First-principles data

| compound | space group | case | experiment | functional | remark | result |
|---|---|---|---|---|---|---|
| CsGeFI2 | Pm | - | - | optB88-vdW | doubtful | reciprocal of the direction-averaged inverse hole effective mass 0.292 m₀ |
| tetragonal CaHf2O6Sr | P4/mmm | - | - | r2SCAN | - | E_form -3.65 eV/atom |
| orthorhombic HfSi2V2 | Pbcm | - | - | PBE | - | total magnetic moment per atom 0.00 Bohr magnetons per atom |
| erniggliite (As2S6SnTl2) | - | - | - | PBE | - | E_form -0.31 eV/atom |
| hexagonal AsCo3Mn3P2 | P-62m | - | - | PBE | - | N(E_F) 0.492 states/eV per atom; spin polarisation of the electronic states near the Fermi level -48.12 %; highest spin moment of any atom 2.841 μ_B |
| Al3P2As | P3m1 | - | - | r2SCAN+D3(BJ)-ATM | - | mean atomic volume 21.1 Å³ per atom |
| orthorhombic CdTe2Zn | Pmn21 | +1% biaxial strain in the (001) plane | - | bond-order (force field) | - | mean atomic volume 31.0 Å³ per atom |
| monoclinic As2Nb3P2Ta | Cm | +2.25% biaxial strain in the (010) plane | - | PBEsol | - | energy relative to the unstrained structure 13.55 meV/atom; average in-plane stress (σ_xx + σ_yy)/2 (tensile > 0) 6.216 GPa |
| monoclinic CdCe2PbPt2 | Cm | +1.5% biaxial strain in the (001) plane | - | PBE | - | maximum first-shell bond length around cerium 3.013 angstrom; lattice strain perpendicular to the (001) planes -1.060 % |
| cubic CdLu2Se4 | Fd-3m | +0.5% biaxial strain in the (110) plane | - | PBE | - | mean atomic volume 28.6 Å³ per atom |
| rhombohedral GeSe | R3m | - | GeSe (orthorhombic, Pnma): band gap 1.16 eV | HSE06 | - | theoretical E_g 0.69 eV |
| orthorhombic Ge3O8Sn | Immm | +2.4% uniaxial strain along [010] | - | PBEsol | - | CBM effective mass 0.20 m₀ |
| orthorhombic AlGaIn6P8 | Amm2 | - | - | r2SCAN | - | E_form -0.08 eV/atom |
| rhombohedral GaInMgO4 | R3m | - | - | SevenNet-0 (machine-learned potential) | - | mean atomic volume 12.0 Å³ per atom |
| hexagonal manganese sulfide (MnS) | P63/mmc | - | - | HSE03 | not the ground state | total magnetic moment per atom 2.50 Bohr magnetons per atom |
| MoS2Te2W | - | ultrathin sheet, +2% biaxial strain in its plane | - | PET-OMAD-S (machine-learned potential) | - | energy relative to the unstrained structure 9.041 meV/atom; average in-plane stress σ_2D (+ tensile, − compressive) 2.208 N/m |